According to r²SCAN, the CsCO2N6 (0 1 0) surface in #14 (top layer O, then CsN, from the bulk band edges) has an electron affinity of 3.0 eV.
According to HSE, the (100) surface of Ba2Cu2ThS5 in C2/m (ending in Ba over S, from the bulk band edges) has an electron affinity of 2.7 eV.
According to r²SCAN, the In6MoO12 (11-20) surface in #148 (top layer In, then O, O, In and O, from the bulk band edges) has an electron affinity of 3.4 eV.
At the HSE level, the La2MgPtO6 (0 1 0) surface in #14 (top layer 2 O, then La, from the bulk band edges) shows an electron affinity of 2.3 eV.
At the HSE level, the (10-1) surface of Sr2ZnSbN in P21/m (ending in Sb over Sr, from the bulk band edges) shows an electron affinity of 2.7 eV.
At the r²SCAN level, the (101) surface of Zn2OSe in I-42d (ending in half a plane of Zn over Se, from the bulk band edges) shows an electron affinity of 4.9 eV.
According to r²SCAN, the (10-12) surface of MgBe2N2 in P-3m1 (ending in half a plane of Mg over Be, from the bulk band edges) has an electron affinity of -1.2 eV.
At the r²SCAN level, the MgGe2O5 (1 0 0) surface in #15 (top layer O, then O and MgGe2O, from the bulk band edges) shows an electron affinity of 4.2 eV.
According to r²SCAN, the half-Heusler DyNiBi (1 1 1) surface (top layer Dy, then Ni, from the bulk band edges) (remark: 4f levels left out) has an electron affinity of 2.7 eV.
According to HSE, the SrGaGeH (01-11) surface in #156 (top layer Ga, then Sr, from the bulk band edges) has an electron affinity of 3.0 eV.
According to HSE, the Mg2FeTeO6 (0 0 1) surface in #1 (top layer Fe, then 3 O, from the bulk band edges) has an electron affinity of 3.4 eV.
According to r²SCAN+rVV10, the SbSiSe3 (10-14) surface in #148 (top layer Se, then Se, Sb and Si, from the bulk band edges) has an electron affinity of 4.3 eV.
According to r²SCAN+U, the (101) surface of ZnVO3 in Cmcm (ending in ZnVO3 over ZnVO3, from the bulk band edges) has an electron affinity of 3.2 eV.
According to r²SCAN, the NbVO5 (1 0 0) surface in #62 (top layer O, then V, from the bulk band edges) has an electron affinity of 6.3 eV.
According to HSE, the SrAlSiH (10-10) surface in #156 (top layer Sr, then Si, from the bulk band edges) has an electron affinity of 1.3 eV.
According to r²SCAN, the SrGeWO6 (11-22) surface in #149 (top layer half a plane of O, then O, half a plane of O and SrGeW, from the bulk band edges) has an electron affinity of 5.4 eV.
According to r²SCAN+U, the double perovskite Ba2CoWO6 (1 0 0) surface (top layer CoWO4, then O, from the bulk band edges) has an electron affinity of 3.6 eV.
At the r²SCAN+rVV10 level, the MgZnSn2As4 (1 0 1) surface in #82 (top layer half a plane of As, then Zn, As and Sn, from the bulk band edges) shows an electron affinity of 4.3 eV.
At the r²SCAN level, the (10-1) surface of InAl3N4 in Cm (ending in InAlN2 over N, from the bulk band edges) shows an electron affinity of 2.3 eV.
According to HSE, the (10-14) surface of MnHfO3 in R-3 (ending in O over 2 O, from the bulk band edges) has an electron affinity of 1.9 eV.
According to HSE, the (010) surface of BaZn(CN2)2 in Pbca (ending in ZnN2 over C, from the bulk band edges) has an electron affinity of 1.2 eV.
At the r²SCAN+rVV10 level, the AgMg2InSe4 (1 1 0) surface in #121 (top layer Mg2Se2, then AgInSe2, from the bulk band edges) shows an electron affinity of 4.4 eV.
According to r²SCAN, the Li2CdSiO4 (0 1 0) surface in #31 (top layer Li2O2, then O, from the bulk band edges) has an electron affinity of 2.9 eV.
According to r²SCAN, the (001) surface of Sr2YTaO6 in I4/m (ending in YTaO4 over O, from the bulk band edges) has an electron affinity of 0.9 eV.
According to HSE, the Na2UF6 (11-20) surface in #147 (top layer half a plane of F, then half a plane of F and F, from the bulk band edges) has an electron affinity of 3.4 eV.
At the r²SCAN level, the PrY3S6 (0 0 1) surface in #11 (top layer S, then YS, from the bulk band edges) (remark: 4f levels left out) shows an electron affinity of 3.8 eV.
At the HSE level, the (110) surface of Ga2SiTe in I-42d (ending in Ga over SiTe, from the bulk band edges) shows an electron affinity of 3.7 eV.
According to HSE, the Ca2SnSe3 (0 1 1) surface in #71 (top layer half a plane of Sn, then Se, from the bulk band edges) has an electron affinity of 2.9 eV.
According to r²SCAN, the (110) surface of Hg5O4Cl2 in Ibam (ending in Cl over half a plane of Hg, 2 O, Hg and Hg3O2, from the bulk band edges) has an electron affinity of 6.8 eV.
At the HSE level, the (1 1 -1) facet of two-layer pseudowollastonite (monocalcium silicate) in #15 (top layer Ca, then O, SiO, O and Ca, from the bulk band edges) shows an electron affinity of 1.4 eV.
According to r²SCAN+U+rVV10, the alpha-CoC2O4·2H2O (2 0 -1) surface (top layer CoC2O4, then 2 H, from the bulk band edges) has an electron affinity of 3.1 eV.
At the r²SCAN+U level, the (100) surface of HfVF6 in Fm-3m (ending in half a plane of F over HfVF4, 2 F and HfVF4, from the bulk band edges) shows an electron affinity of 2.2 eV.